First-principles data

Crystal  Symmetry  Theory  Result
La-Mg-Ir-Pd compound La3Mg3IrPd2  P-62m, hexagonal  r2SCAN meta-GGA  elastic constant (C11) 85.0 GPa; elastic constant (C12) 53.0 GPa; elastic constant (C13) 58.1 GPa; elastic constant (C33) 99.5 GPa; elastic constant (C44) 30.9 GPa
La-Rh-Cu-Al compound LaRhCuAl2  P4/nmm, tetragonal  r2SCAN meta-GGA  elastic constant (C11) 179 GPa; elastic constant (C12) 62.0 GPa; elastic constant (C13) 69.7 GPa; elastic constant (C33) 122 GPa; elastic constant (C44) 45.9 GPa; elastic constant (C66) 53.4 GPa
Ca2MnTaO6 (calcium manganese tantalum oxide)  P-1, triclinic  r2SCAN+U  elastic constant (C45) -9.6 GPa; elastic constant (C46) 2.0 GPa; elastic constant (C56) 1.2 GPa
C36H44  P-1  r2SCAN+rVV10  elastic constant (C45) 0.5 GPa; elastic constant (C46) 3.1 GPa; elastic constant (C56) 0.2 GPa
BaZn2Si2O7  Cmcm  r2SCAN meta-GGA  elastic constant (C44) 29.0 GPa; elastic constant (C55) 53.8 GPa; elastic constant (C66) 28.1 GPa
Ca4Pt7Ge6 (calcium platinum germanide)  Im-3m, cubic  r2SCAN meta-GGA  elastic constant (C11) 180 GPa; elastic constant (C12) 79.2 GPa; elastic constant (C44) 73.9 GPa
Ba-Sr-Zn compound BaSrZn3  Cmcm, orthorhombic  r2SCAN+rVV10  elastic constant (C11) 29.5 GPa; elastic constant (C12) 14.6 GPa; elastic constant (C13) 19.0 GPa; elastic constant (C22) 21.6 GPa; elastic constant (C23) 17.1 GPa; elastic constant (C33) 54.4 GPa
FeCrV4O12 (iron chromium vanadium oxide)  C2, monoclinic  r2SCAN+U  elastic constant (C44) 44.1 GPa; elastic constant (C55) 39.5 GPa; elastic constant (C66) 55.3 GPa; elastic constant (C15) -5.7 GPa; elastic constant (C25) -21.8 GPa; elastic constant (C35) -13.4 GPa
MgBe2N2 (magnesium beryllium nitride)  P-3m1, trigonal  r2SCAN meta-GGA  elastic constant (C11) 465 GPa; elastic constant (C12) 66.2 GPa; elastic constant (C13) 70.0 GPa; elastic constant (C33) 440 GPa; elastic constant (C44) 171 GPa; elastic constant (C14) -38.3 GPa
Cr-Rh-Ir compound CrRh5Ir2  I4/mmm, tetragonal  r2SCAN meta-GGA  elastic constant (C11) 451 GPa; elastic constant (C12) 191 GPa; elastic constant (C13) 186 GPa; elastic constant (C33) 434 GPa; elastic constant (C44) 204 GPa; elastic constant (C66) 210 GPa
V-Fe-Ru compound V2Fe3Ru3  R3m, rhombohedral  r2SCAN meta-GGA  elastic constant (C11) 384 GPa; elastic constant (C12) 152 GPa; elastic constant (C13) 149 GPa; elastic constant (C33) 387 GPa; elastic constant (C44) 109 GPa; elastic constant (C14) -5.4 GPa
Sc6Ni16Si7  Fm-3m  r2SCAN meta-GGA  elastic constant (C11) 306 GPa; elastic constant (C12) 110 GPa; elastic constant (C44) 88.0 GPa
NbVS4 (niobium vanadium sulfide)  Pm, monoclinic  r2SCAN+rVV10  elastic constant (C11) 179 GPa; elastic constant (C12) 55.6 GPa; elastic constant (C13) 9.3 GPa; elastic constant (C22) 184 GPa; elastic constant (C23) 7.7 GPa; elastic constant (C33) 45.2 GPa
Sc-Co-Ga compound Sc3Co2Ga4  C2/m, monoclinic  r2SCAN meta-GGA  elastic constant (C44) 56.2 GPa; elastic constant (C55) 38.2 GPa; elastic constant (C66) 70.8 GPa; elastic constant (C15) 0.8 GPa; elastic constant (C25) -1.3 GPa; elastic constant (C35) -29.1 GPa
L21 AlNi2Sc  -  r2SCAN meta-GGA  elastic constant (C11) 210 GPa; elastic constant (C12) 112 GPa; elastic constant (C44) 82.1 GPa
C2H5KN3O4PS  P-1, triclinic  r2SCAN+rVV10  elastic constant (C24) 3.5 GPa; elastic constant (C25) 3.2 GPa; elastic constant (C26) 7.5 GPa; elastic constant (C34) 4.7 GPa; elastic constant (C35) -1.7 GPa; elastic constant (C36) -0.8 GPa